{"compound": "G-phase Sc₆Ni₁₆Ge₇", "method": "r²SCAN", "G-modulus [GPa]": 77, "elastic modulus (E) [GPa]": 199}
{"compound": "orthorhombic CaPtZn₂", "space_group": "Pnma, No. 62", "method": "r²SCAN", "D_calc [g/cm^3]": 7.99, "energy relative to competing phases [meV atom⁻¹]": 2, "E_coh [eV atom⁻¹]": 3.36, "Fermi-level density of states [per eV per atom]": 0.44}
{"compound": "FeB-type EuCu", "method": "r²SCAN", "V/N [Å³ per atom]": 24.8}
{"compound": "tetragonal Ti₄ON₄", "space_group": "I4/m, No. 87", "system": "(001) facet", "method": "r2SCAN+rVV10", "surface energy [J m⁻²]": 1.56}
{"compound": "hexagonal ThAu₂", "space_group": "P6/mmm, No. 191", "method": "r²SCAN", "enthalpy of formation [eV atom⁻¹]": -0.78}
{"compound": "perovskite CaRhO3", "space_group": "Pnma", "system": "neutral O vacancy", "method": "r²SCAN", "M_tot(with vacancy) − M_tot(pristine) [μB]": -0.07}
{"compound": "rhombohedral Zr₃N₂", "space_group": "R-3c, No. 167", "system": "(11-26) facet", "method": "r2SCAN+rVV10", "electron work function [eV]": 3.04}
{"compound": "Ta2Ni3S8", "space_group": "Pbam", "method": "r2SCAN+rVV10", "bulk modulus B [GPa]": 41}
{"compound": "triclinic Mn₁₆Si₁₅O₄₄(PO₄)", "space_group": "P1, No. 1", "method": "r2SCAN+U", "enthalpy of formation [eV atom⁻¹]": -2.65}
{"compound": "orthorhombic SbS", "space_group": "Pbcn, No. 60", "method": "r2SCAN+D4", "bulk modulus B [GPa]": 21}
{"compound": "tetragonal Ni₄Si", "space_group": "I4/m, No. 87", "method": "r²SCAN", "root-mean-square band velocity at E_F [10⁵ m/s]": 3.06, "plasma frequency along the a axis [eV]": 4.65, "ω_p (E ∥ b) [eV]": 4.65, "ħω_p,c [eV]": 4.14}
{"compound": "monoclinic Ac₃CoO₆", "space_group": "P2₁/c, No. 14", "method": "r2SCAN+U", "magnetic moment per atom [Bohr magnetons per atom]": 0.00}
{"compound": "Nb4AlC2", "space_group": "P63/mmc", "method": "r²SCAN", "enthalpy of formation [eV atom⁻¹]": -0.54}
{"compound": "monoclinic Cd₂Ge₂As₃P", "space_group": "C2, No. 5", "system": "(100) facet", "method": "r2SCAN+rVV10", "surface energy [J m⁻²]": 0.83}
{"compound": "cubic spinel cadmium indium oxide", "system": "(100) facet", "method": "r2SCAN+rVV10", "E_vac − E_CBM (semilocal DFT) [eV]": 4.75, "semilocal ionization energy [eV]": 6.30}
{"compound": "MgZnTe2", "space_group": "P-4m2", "method": "DD-r2SCANH with spin-orbit coupling", "difference between the lowest direct and fundamental band gaps (E_dir − E_g) in DD-r2SCANH [eV]": 0.00}
{"compound": "monoclinic BiSb₇Te₁₂", "space_group": "C2/m, No. 12", "method": "r2SCAN+rVV10", "V/N [Å³ per atom]": 33.1}
{"compound": "orthorhombic Ag₄Bi₂O₅", "space_group": "Pnna, No. 52", "method": "DD-r2SCANH with spin-orbit coupling", "calculated band gap [eV]": 3.03}
{"compound": "monoclinic HfMoSb₄", "space_group": "Cm, No. 8", "system": "(010) facet", "method": "RPBE", "DFT (RPBE) adsorption energy for H* [eV]": -1.04}
{"compound": "monoclinic Rh₆Ga₁₉", "space_group": "C2/m, No. 12", "method": "revTPSS", "enthalpy of formation [eV atom⁻¹]": -0.43}
{"compound": "tetragonal MgHgZn₂S₄", "space_group": "I-42m, No. 121", "method": "r²SCAN", "G-modulus [GPa]": 25, "elastic modulus (E) [GPa]": 66}
{"compound": "cubic Zr₄Ni₂N", "space_group": "Fd-3m, No. 227", "system": "(110) facet, nonmagnetic calculation", "method": "GGA-PBEsol", "surface energy [J m⁻²]": 2.24}
{"compound": "NbMoO4", "space_group": "Cmmm", "method": "r²SCAN", "bulk modulus B [GPa]": 222}
{"compound": "Li2SrSiTe4", "space_group": "I-42m", "method": "HSE06+D3", "enthalpy of formation [eV atom⁻¹]": -0.99}